First-principles data

With r²SCAN+SOC, we obtain for AuKRbP (P21/m) a spin splitting of the valence band of 0.00 meV, a valence-band linear Rashba/Dresselhaus spin-splitting coefficient of 0.00 eV Å, a conduction-electron spin splitting of 0.00 meV and a spin-splitting strength α in the conduction band of 0.00 eV Å. With r²SCAN+SOC, we obtain for SrKAsO4 (P212121) a spin splitting of the valence band of 2 meV and a conduction-electron spin splitting of 0.00 meV. Calculations on HfGa2Cl6 (P-31m) with r²SCAN+SOC yield a spin splitting of the valence band of 0.00 meV, a valence-band linear Rashba/Dresselhaus spin-splitting coefficient of 0.00 eV Å, a conduction-electron spin splitting of 0.00 meV and a spin-splitting strength α in the conduction band of 0.00 eV Å. Calculations on HgIBr (Cmc21) with r²SCAN+SOC yield a spin splitting of the valence band of 46 meV, a conduction-electron spin splitting of 16 meV and a spin-splitting strength α in the conduction band of 0.33 eV Å. Calculations on Na2CO3·10H2O (Cc) with r²SCAN+SOC yield a spin splitting of the valence band of 0.00 meV and a conduction-electron spin splitting of 0.00 meV. Calculations on C4H12I5N (C2/c) with r²SCAN+SOC yield a spin splitting of the valence band of 0.00 meV, a valence-band linear Rashba/Dresselhaus spin-splitting coefficient of 0.00 eV Å, a conduction-electron spin splitting of 0.00 meV and a spin-splitting strength α in the conduction band of 0.00 eV Å. With r²SCAN+SOC, we obtain for BaZnBe2(BO3)2F2 (P-3) a spin splitting of the valence band of 0.00 meV, a valence-band linear Rashba/Dresselhaus spin-splitting coefficient of 0.00 eV Å, a conduction-electron spin splitting of 0.00 meV and a spin-splitting strength α in the conduction band of 0.00 eV Å. Calculations on CaYCuTe2S (Cmcm) with r²SCAN+SOC yield a spin splitting of the valence band of 0.00 meV, a valence-band linear Rashba/Dresselhaus spin-splitting coefficient of 0.00 eV Å, a conduction-electron spin splitting of 0.00 meV and a spin-splitting strength α in the conduction band of 0.00 eV Å. Calculations on C22H20Br2N4O6S2 (P-1) with r²SCAN+SOC yield a spin splitting of the valence band of 0.00 meV, a valence-band linear Rashba/Dresselhaus spin-splitting coefficient of 0.00 eV Å, a conduction-electron spin splitting of 0.00 meV and a spin-splitting strength α in the conduction band of 0.00 eV Å. Calculations on BeKRbBr4 (P21/m) with r²SCAN+SOC yield a spin splitting of the valence band of 0.00 meV, a valence-band linear Rashba/Dresselhaus spin-splitting coefficient of 0.00 eV Å, a conduction-electron spin splitting of 0.00 meV and a spin-splitting strength α in the conduction band of 0.00 eV Å. Calculations on KCuMgSe2 (P2/c) with r²SCAN+SOC yield a spin splitting of the valence band of 0.00 meV, a valence-band linear Rashba/Dresselhaus spin-splitting coefficient of 0.00 eV Å, a conduction-electron spin splitting of 0.00 meV and a spin-splitting strength α in the conduction band of 0.00 eV Å. Calculations on ZnYRbS3 (Cmcm) with r²SCAN+SOC yield a spin splitting of the valence band of 0.00 meV, a valence-band linear Rashba/Dresselhaus spin-splitting coefficient of 0.00 eV Å, a conduction-electron spin splitting of 0.00 meV and a spin-splitting strength α in the conduction band of 0.00 eV Å.